Formula  Space group  Functional  Remark  Result
praseodymium bromide (PrBr)  P63/mmc, No. 194  r²SCAN+rVV10  -  formation energy -1.40 eV per atom
lithium tungsten oxide (Li4WO5)  Cc, No. 9  r²SCAN+U  -  crystal density 5.54 g/cm^3; energy relative to the most stable decomposition products 16 meV atom⁻¹
lead copper telluride (Pb2Cu2Te3)  Pnma, No. 62  r²SCAN+rVV10  -  magnetic moment 0.00 μB per atom
zirconium ruthenium telluride (Zr6RuTe2)  P-62m, No. 189  r²SCAN+rVV10  -  mean atomic volume 21.5 Å³/atom
lanthanum indium iodide (LaIn2I5)  P21/m, No. 11  r²SCAN+rVV10  -  mean atomic volume 39.3 Å³/atom
LiHgGaF6  P-31c  DFT (r2SCAN)  -  crystal density 6.20 g/cm^3; energy relative to the most stable decomposition products 42 meV atom⁻¹; cohesive energy of the solid 3.64 eV per atom
Cd2(O2)F2  P21/c, No. 14  hybrid DFT (HSE06)  -  calculated direct band gap 3.04 eV
Bi(TeO3)F  P21/c, No. 14  r²SCAN+D4  -  formation energy -1.53 eV per atom
aluminium oxychloride  Pca21, No. 29  r²SCAN+rVV10 with independent particles and G0W0's gap, where absorption reaches 1 per μm  -  threshold energy hν for an absorption coefficient of 1 per micron 7.80 eV
MoRu2Be  Fm-3m  DFT (PBEsol)  -  ωln 21.1 meV; twice the first moment of the Eliashberg function α²F(ω) 135 meV²
lithium magnesium zirconium sulfide (Li2MgZrS4)  C2/m, No. 12  DD-r²SCANH with spin-orbit coupling  -  DD-r2SCANH minimum direct gap minus fundamental gap 0.00 eV
KPbBi2 intermetallic  P4/mmm, No. 123  r²SCAN+rVV10  -  mean atomic volume 31.5 Å³/atom
NaLiTeO4  Pmc21  DFT (r2SCAN)  without LO-TO splitting  highest optical phonon frequency at Γ 790 cm-1
calcium mercury oxide (CaHgO2)  R-3m, No. 166  r²SCANh  -  formation energy -1.91 eV per atom
NaBa3SbO6  R-3c  DFT (r2SCAN)  -  crystal density 5.94 g/cm^3; energy relative to the most stable decomposition products -104 meV atom⁻¹; cohesive energy of the solid 4.96 eV per atom
calcium telluride (CaTe2)  Pa-3, No. 205  r²SCAN+rVV10  -  mean atomic volume 35.5 Å³/atom